Computed values

## CdCu₂GeS₂Se₂ (No. 42), (001) plane strained biaxially by -1.2%
CAM-B3LYP results
lowest Γ-point phonon frequency excluding acoustic modes (imaginary reported as negative): 61.90 1/cm

## Hf2SnS5Se (P3m1)
r2SCAN+D3(BJ) results
lowest Γ-point phonon frequency excluding acoustic modes (imaginary reported as negative): 18.81 1/cm

## AlIn₃As₂P₂ (No. 25)
HISS results
max. Γ phonon freq. (computed cell): 409.7 1/cm
enthalpy of mixing ΔH_mix from the Pmm2 end members In₃AlP₄ and In₃AlAs₄: 5.402 meV per atom

## LuIrSi₃ (lutetium iridium silicide) (No. 107)
SevenNet-0 (machine-learned potential) results
lowest Γ-point phonon frequency excluding acoustic modes (imaginary reported as negative): 60.21 1/cm

## Mg₂Al₂Se₅ (magnesium aluminum selenide) (No. 164)
SevenNet-l3i5+D3(BJ) (machine-learned potential) results
formation energy per atom: -1.02 eV atom⁻¹

## full-Heusler AlRu₂Ta
SCAN results
remark: doubtful: the gap is so narrow that the bands may be crossed or inverted
calculated E_g (direct): 0.435 eV

## ZrTaSnS₆ (zirconium tantalum tin sulfide) (No. 156), external pressure of 1 GPa
r2SCAN+rVV10 results
density of states within about 0.2 eV of the Fermi energy: 0.274 states/eV per atom

## Al₂Ga₃As₃P₂ (No. 8), under +0.75% shear between [001] and [010]
HSE06 results
calculated E_g (direct): 2.181 eV
energy relative to the unstrained structure: 0.240 meV per atom
shear stress component: 0.468 GPa

## K2Li2TiSe4 (C222)
r2SCAN results
V/N: 27.2 A^3/atom

## SrN₃I (No. 11)
PBEsol results
formation energy per atom: -0.72 eV atom⁻¹

## Cu₂Ca₂SbAs (No. 74)
r2SCAN+SOC results
V/N: 21.2 A^3/atom

## intermetallic PtIr₂Cu₃ (No. 187)
AM05 results
remark: doubtful: it includes the strain energy of another functional's geometry
formation energy per atom: 0.07 eV atom⁻¹

## SnGa₂Al₂Sb₂Te (No. 5)
PET-OMAD-S (machine-learned potential) results
arithmetic mean of the Voigt and Reuss shear moduli: 24.66 GPa
Hill-averaged Young's modulus: 62.56 GPa
max. Γ phonon freq. (computed cell): 320.4 1/cm
enthalpy of mixing ΔH_mix from the I-42m end members Ga₄SnSb₂Te and Al₄SnSb₂Te: 1.339 meV per atom
Poisson's ratio from the Hill-averaged bulk and shear moduli: 0.269
isotropic aggregate V_P: 4.009 km/s

## InAl₃Si₂S₂ (No. 5)
PBEsol results
harmonic average of the effective mass of holes over crystal directions: 0.628 m_0
arithmetic mean of the Voigt and Reuss shear moduli: 29.69 GPa
Hill-averaged Young's modulus: 77.19 GPa
max. Γ phonon freq. (computed cell): 465.4 1/cm
enthalpy of mixing ΔH_mix from the I-42d end members Al₂SiS and In₂SiS: -4.358 meV per atom
Poisson's ratio from the Hill-averaged bulk and shear moduli: 0.300

## AlIn₃P₃As (No. 8)
PBEsol results
remark: without LO-TO splitting
ω_max(Γ): 409 1/cm

## intermetallic BaMg₂AuZn (No. 107)
r2SCAN results
ab-plane electron-phonon resistivity at 300 K: 23.37 micro-ohm cm
phonon-limited resistivity along the c axis at 300 K: 28.92 micro-ohm cm
electron-phonon coupling constant λ: 0.529
electronic mean free path at T = 300 K: 5.988 nm

## TiWGe (titanium tungsten germanide) (No. 129)
r2SCAN+SOC results
density of states within about 0.2 eV of the Fermi energy: 0.649 states/eV per atom

## Sr₂BaSiO₅ (No. 69)
rigid-ion Morse (force field) results
B_0: 65 GPa

## intermetallic MnPt₅ (No. 65), (010) plane strained biaxially by +1%
SCAN+rVV10 results
magnetization M: 0.86 Bohr magnetons per atom

## BaCaBeN₂ (barium calcium beryllium nitride) (No. 63)
HSE06 results
max. Γ phonon freq. (computed cell): 1238 1/cm

## intermetallic WRu₂Ag (No. 63), cell parameters taken from WRu₂Ir
HSE06 results
density of states within about 0.2 eV of the Fermi energy: 0.632 states/eV per atom

## chalcopyrite AlGaAs₂ (No. 122)
r2SCAN results
remark: without LO-TO splitting
ω_max(Γ): 365 1/cm

## bismuth metasilicate (No. 36), under uniaxial strain of -3% in the [100] direction
PBEsol results
V/N: 13.6 A^3/atom

## intermetallic TiRuAgPt (No. 47)
AM05 results
formation energy per atom: -0.30 eV atom⁻¹